compound  space group  case  method  remark  ¹¹⁵In HFC tensor principal value closest to zero [MHz]  ¹¹⁵In A-tensor principal component (middle in magnitude) [MHz]  ¹¹⁵In hyperfine A-tensor eigenvalue with the largest absolute value [MHz]
monoclinic indium gallium zinc oxide (InGaZnO₄)  P2/m, No. 10  nearest-neighbor Hf_In–Oᵢ pair, Ga and Zn ordered in rows, charge 0, spin 1/2, on the In site with 6 O at a mean 2.19 Å, about Cs symmetry, nucleus: In with 6 O at 2.08 to 2.31 Å, 2.08 Å from the atom with the most spin, mean of 2 alike  hybrid DFT (HSE06)  this charge is never the stable one; the isotropic part lacks core polarization  -92.2  -93.2  -96.6
cubic indium sesquioxide  -  Mg_In, charge 0, spin 1/2, on the In site with 6 O at a mean 2.19 Å, about C2 symmetry, nucleus: In with 5 O at 2.12 to 2.21 Å, 2.51 Å from the atom with the most spin, mean of 2 alike  hybrid DFT (HSE06)  a lower, rearranged state exists; the isotropic part lacks core polarization  -137  -143  -144